ordered Ga0.5Al0.5As (space group P3m1), (11-20) surface, 8.1 Å film | MACE-MPA-0+D3(BJ) (machine-learned potential) | surface energy σ: 0.79 J m-2
ZrSnHf2Si4O16 (space group Immm), neutral Hf-on-Si antisite (site 2 of 2), 24-atom cell | PBE | mean outward relaxation of the nearest neighbours around the defect: 0.203 angstrom | maximum host-atom displacement Δr_max: 0.362 angstrom
w-BN (space group P63mc), (11-20) surface, 7.7 Å film | PBE | E_vac − E_CBM: 2.65 eV; vs measured: BN (cubic, F-43m): electron affinity -0.3 eV
BaSr2Ti3O9 (space group P-3m1), Cl substituting for O (site 2 of 2), 1 in 18 | HSE06 | calculated largest E_g near the Fermi energy: 2.911 eV | calculated HOMO-LUMO gap: 0.000 eV
B2NP (space group R3m), (11-20) surface, 4.3 Å film | PET-OMat-S (machine-learned potential) | surface energy σ: 0.88 J m-2
NbRu2Al (space group P4/mmm), (110) surface, 4.4 Å film | PBE | mean nearest-neighbor separation: 2.579 angstrom | slab thickness d between the centres of the outermost atoms: 2.320 angstrom | shortest nearest-neighbor distance: 2.570 angstrom
FePTe3, neutral P-on-Te antisite in a sheet, 30-atom cell | PBEsol (remark: doubtful) | electron work function: 4.44 eV
Al5BN4P2 (space group P3m1), neutral Al vacancy (site 3 of 5), 36-atom cell | LDA | density of electronic states g(E) within roughly 0.4 eV on either side of the Fermi level: 0.103 states/eV per atom
Ga2Al3As4Sb (space group Cm), Si substitutional on Ga (next to 1 As and 3 Sb), 1 in 6 | PBEsol | lattice constant a: 7.078 angstrom | unit-cell parameter b: 4.062 angstrom | lattice parameter c: 16.79 angstrom | average nearest-neighbor distance at the 4-coordinate dopant site: 2.514 angstrom | relative change in volume per atom: -0.219 %
NiAgCu2 (space group I-4m2) | PBEsol | volume per atom: 12.4 Å^3/atom
ordered Si0.5Ge0.5 (space group Pmma) | HSE03 | calculated lowest direct bandgap: 1.056 eV
ordered Sc0.6In0.4N (space group Immm), (010) surface, 6.9 Å film | PBE | mean nearest-neighbor separation: 2.245 angstrom | slab thickness d between the centres of the outermost atoms: 4.674 angstrom | shortest nearest-neighbor distance: 2.190 angstrom